Computed values

Q: What does r2SCAN give for Rh (Fm-3m, cubic) (sheared along [11-2] on (111) with all other stress components relaxed to a constant 2 GPa hydrostatic tension, stress and strain in excess of their hydrostatic values)?
A: The smallest rhodium–rhodium separation at maximum stress between atoms that were neighbours at zero strain is 2.65 Å and the maximum Rh-Rh distance at maximum stress among pairs that are neighbors at zero strain is 2.90 Å.